DFT results

Cl-transfer step from adsorbed MoCl4 to the Mo(111) surface, MoCl4* → MoCl3* + Cl* by r2SCAN+rVV10//rev-vdW-DF2 (remark: this method puts whole depositions too far uphill) => ΔE_rxn (species adsorbed separately) -2.27 eV
bare W(110), reaction [S]* + Hf(NEtMe)4 → NEtMe* + [S]Hf(NEtMe)3* (Hf(NEtMe)4 = tetrakis(ethylmethylamido)hafnium) at a full inhibitor layer of butanethiol (bound by BuSH → C4H9* + S* + ½ H2; 2.7 per nm²), 1.48 nm² cell by r2SCAN+rVV10 (remark: not checked against measurements) => adsorbed-product state energy with respect to the isolated reactants -0.44 eV, reaction energy from the separated reactants to the separated products 4.28 eV
bare Ru(0001) slab, reaction Ru(tmm)(CO)3 → Ru(tmm)(CO)2* + CO* (Ru(tmm)(CO)3 = tricarbonyl(trimethylenemethane)ruthenium) at a full inhibitor layer of pivalic acid (bound by tBuCOOH → C5H9O2* + ½ H2; 3.8 per nm²), less one molecule per cell,, 1.57 nm² surface unit cell by rev-vdW-DF2//r2SCAN+rVV10 (remark: not checked against measurements; the inhibitors move aside, over an unknown barrier) => adsorbed-product state energy with respect to the isolated reactants -2.25 eV
reaction CH2NH* → CH2N* + H* on Si-terminated ZrSi2(021) (axes c < a < b) by r2SCAN+rVV10//rev-vdW-DF2 (remark: not checked against measurements) => ΔE_rxn (species adsorbed separately) -0.30 eV
the reaction HF* → F* + H* on Si-terminated C49-TiSi2(021) (axes a < c < b) by rev-vdW-DF2 (remark: not checked against measurements) => ΔE_rxn (species adsorbed separately) -1.50 eV
amorphous Si3N4 with 4.3 NH2 and 4.3 NH per nm², reaction [C5H7O2]* + Mo(cht)(CO)3 → [C5H7O2]Mo(cht)(CO)2* + CO (Mo(cht)(CO)3 = tricarbonyl(cycloheptatriene)molybdenum) at a full inhibitor layer of acetylacetone (enol) (bound by Hacac + NH2* → C5H7O2* + NH3; 3.4 per nm²), 1.16 nm² cell by rev-vdW-DF2//r2SCAN+rVV10 (remark: not checked against measurements; its edge-sharing tetrahedra may be unusually reactive; one patch of a glass that a learned potential made; the slab has a lower form) => adsorbed-product state energy with respect to the isolated reactants 0.48 eV, reaction energy from the separated reactants to the separated products 0.64 eV
amorphous MoO3 with 4.1 OH per nm² (a model of molybdenum's native oxide), reaction Hf(OtBu)4 → HfC16H36O4(H)* (in which the surface's O-H bond parts, with what it took from the surface in brackets; Hf(OtBu)4 = tetrakis(tert-butoxo)hafnium), 1.46 nm² cell by HSE06-D3(BJ)//r2SCAN+rVV10 (remark: not checked against measurements; one patch of a glass that a learned potential made) => energy of the adsorbed products relative to the separated reactants, with surface annealing -2.03 eV
decomposition of chemisorbed or physisorbed Hf(NH2)I2 to surface-bound Hf(NH)I2 and H on Hf/N-terminated HfN(100) by RPBE//rev-vdW-DF2 (remark: this method puts whole depositions too far uphill; the program warned about an electronic state) => ΔE_rxn (species adsorbed separately) -0.47 eV
wurtzite CoO(0001) with 5.7 bridging OH per nm² (a model of cobalt's native oxide), reaction Mo(NMe2)4 → Mo(NMe2)3* + NMe2* (with further changes of bonds; Mo(NMe2)4 = tetrakis(dimethylamido)molybdenum), 1.40 nm² cell by r2SCAN+rVV10 (remark: not checked against measurements; other bonds change too) => adsorbed-product state energy with respect to the isolated reactants -2.25 eV
dissociation of adsorbed SiClF into adsorbed SiCl and F on Ni/Si-terminated NiSi(010) (b < a < c setting) by RPBE//rev-vdW-DF2 (remark: not checked against measurements) => ΔE_rxn (species adsorbed separately) -0.41 eV
amorphous InGaZnO4 surface with an OH density of 6.9 nm⁻², reaction O-H* + O-AlEt2* → (O)2AlEt* + C2H6 (later ligand exchange; following O-H* + AlEt3 → O-AlEt2* + C2H6; the grafted Al is bonded to one O and one OH of the surface), surface cell area 1.16 nm² by RPBE//r2SCAN+rVV10 (remark: not checked against measurements; one patch of a glass that a learned potential made) => best-site reaction energy, products separated -0.83 eV
amorphous SiO2 surface with an OH density of 4.1 nm⁻², reaction O-H* + O-AlMe(OiPr)* → (O)2Al(OiPr)* + CH4 (later ligand exchange; following O-H* + AlMe2(OiPr) → O-AlMe(OiPr)* + CH4; the grafted Al is bonded to one O and one OH of the surface), surface cell area 1.45 nm² by r2SCAN+rVV10 (remark: not checked against measurements; one patch of a glass that a learned potential made) => ΔE to the non-interacting products (reaction energy) -0.02 eV, best-site reaction energy, products separated -0.20 eV
organosilicate glass (SiCOH) with CH3/Si = 1/3 (Si30C10O55H30 model), reaction Si-CH3 + H2 → Si-H + CH4 of one molecule with one Si-CH3 bond, attack on Si bonded to 3 O and 1 C, cleaving one typical 1.83 Å bond to C that carries 3 H and 1 Si, at 109°, 111° and 113° to that bond by r2SCAN+rVV10 (remark: this method missed its lab check on reaction energies; the glass is a bond-switching model) => energy change on reaction (starting from the free gas and the empty glass, by-product lost to the gas phase, negative if energetically favoured) 0.01 eV
hydroxylated monoclinic ZrO2(-111) facet bearing 4.5 bridging OH groups per square nanometer, reaction O-[C3H9Si]* + HfCl4 → O-HfCl3* + [C3H9Si]Cl at a full inhibitor layer of (dimethylamino)trimethylsilane (bound by SiMe3(NMe2) + H* → SiC3H9* + C2H7N; 3.0 per nm²), 1.33 nm² surface unit cell by ωB97M-V//r2SCAN+rVV10 (remark: not checked against measurements) => adsorbed-product state energy with respect to the isolated reactants -0.88 eV, reaction energy from the separated reactants to the separated products -0.97 eV
elementary step cyclo[CH(O)CH2CH2CHCHCH2CH2CH]* → 1,5-COD* + O* over Ir(111), cod: 1,5-cyclooctadiene by optB88-vdW//rev-vdW-DF2 (remark: not checked against measurements) => ΔE_rxn (species adsorbed separately) -0.26 eV
reaction Al(N(CH3)2)(Cp)* → Al(N(CH3)2)* + (Cp)* on Al-terminated Al3Ta(110) by optB88-vdW//rev-vdW-DF2 (remark: this method puts whole depositions too far uphill) => ΔE_rxn (species adsorbed separately) 0.63 eV
elementary step cyclo[CCCH2CHCHCHCHCH]* → cyclo[CCCHCHCHCHCHCH]* + H* over Si-terminated IrSi(011) (lattice parameters b < a < c) by RPBE//rev-vdW-DF2 (remark: not checked against measurements) => ΔE_rxn (species adsorbed separately) 0.78 eV
formation of Co* and cyclo[CCHCHCHCH]* from Co(cyclo[CCHCHCHCH])* on the CoSi2(111) surface terminated by Si atoms by RPBE//rev-vdW-DF2 (remark: this method puts whole depositions too far uphill) => ΔE_rxn (species adsorbed separately) 0.50 eV
decomposition of chemisorbed or physisorbed Ti(NH3)F to surface-bound Ti(NH2)F and H on N/Ti-terminated TiN(100) by RPBE//rev-vdW-DF2 (remark: this method puts whole depositions too far uphill) => ΔE_rxn (species adsorbed separately) -0.71 eV
CH2CO* + O* → CHCO* + OH* step on the (111) surface of Rh by RPBE//rev-vdW-DF2 (remark: not checked against measurements) => ΔE_rxn (species adsorbed separately) 0.04 eV
otherwise clean Si(001)-2×1 with in-plane strain ε∥ = −1.5%, reaction SiH2Cl* → SiH2* + Cl* (decomposition of an adsorbed fragment; the group's Cl moves to a surface Si atom that is three or more bonds from its site, and its Si atom bonds to a surface Si atom that is two bonds from its site) at the two atoms of one dimer (Si-SiH2Cl and Si-Cl), surface cell area 2.29 nm² by rev-vdW-DF2//r2SCAN+rVV10 (remark: not checked against measurements) => ΔE_rxn, product at the best site found -0.74 eV
reaction RhF6* + AlI3* → RhF5* + AlFI3* on the Al/Rh-terminated RhAl(110) surface by r2SCAN+rVV10//rev-vdW-DF2 (remark: this method puts whole depositions too far uphill; an adsorbate has partly split) => ΔE_rxn (species adsorbed separately) -4.78 eV
dissociation of adsorbed MoO2(NH3) into adsorbed MoO(NH3) and O on Mo/N-terminated β-Mo2N(001) by rev-vdW-DF2 (remark: this method puts whole depositions too far uphill) => ΔE_rxn (species adsorbed separately) 1.20 eV
BOC(CF3)(CHC(CF3)(O))* → hfac* + B* on the Cu(111) surface, hfac: hexafluoroacetylacetonate by RPBE//rev-vdW-DF2 (remark: not checked against measurements) => ΔE_rxn (species adsorbed separately) 1.99 eV
the reaction MoCl* → Mo* + Cl* on Si-terminated tetragonal MoSi2(112) precovered with 7.3 Si per nm², 1.24 nm² cell by RPBE//rev-vdW-DF2 (remark: this method puts whole depositions too far uphill; the surface itself rearranges; the layer rearranges into a higher form than its reference, and a lower one may exist; the layer rearranges into a lower form than its reference; the search may have missed a lower arrangement of the layer; the products may have a lower form, or attract) => ΔE_rxn (species adsorbed separately) 0.01 eV
CH3N(CH)CH2CN(CH3)CH3* + O* → CH3N(C)CH2CN(CH3)CH3* + OH* step on the (111) surface of Ni by optB88-vdW//rev-vdW-DF2 (remark: not checked against measurements) => ΔE_rxn (species adsorbed separately) -0.27 eV
bare Co(0001) slab, reaction Ru(tmm)(CO)3 → C7H5O3Ru* + H* (by C-H scission; Ru(tmm)(CO)3 = tricarbonyl(trimethylenemethane)ruthenium) at a full inhibitor layer of 3-hexyne (bound by hexyne → C6H9* + ½ H2; 3.4 per nm²), less one molecule per cell,, 1.47 nm² surface unit cell by rev-vdW-DF2//r2SCAN+rVV10 (remark: not checked against measurements; the reference layer relaxed to a lower form) => adsorbed-product state energy with respect to the isolated reactants -0.27 eV
otherwise hydrogen-covered silicon (001)-(2×1) surface, reaction SiHCl(g) → SiHCl* (addition to dangling bonds; the Si atom bridges the two sites) at the two atoms of one dimer (bare Ge and bare Ge), surface cell area 2.36 nm² by ωB97M-V//r2SCAN+rVV10 (remark: not checked against measurements; other bonds change too) => reaction energy relative to the separated reactants -1.87 eV
reaction Al(CH3)(Cp)* → Al(CH3)* + (Cp)* on Al/Co-terminated CoAl(110) by rev-vdW-DF2 (remark: this method puts whole depositions too far uphill) => ΔE_rxn (species adsorbed separately) 0.12 eV
the reaction AlCl2I* → AlClI* + Cl* on Al-terminated γ-TiAl(110) by RPBE//rev-vdW-DF2 (remark: this method puts whole depositions too far uphill) => ΔE_rxn (species adsorbed separately) 0.06 eV
splitting of chemisorbed Al(CH3) into a aluminum adatom and adsorbed CH3 on IrAl(110) with a mixed aluminum/iridium termination by r2SCAN+rVV10//rev-vdW-DF2 (remark: this method puts whole depositions too far uphill) => ΔE_rxn (species adsorbed separately) 0.93 eV
reaction Ta(N(CH3)2)4(NH2)* → Ta(N(CH3)2)4(NH)* + H* on N-terminated ε-TaN(10-11) by optB88-vdW//rev-vdW-DF2 (remark: this method puts whole depositions too far uphill) => ΔE_rxn (species adsorbed separately) -1.52 eV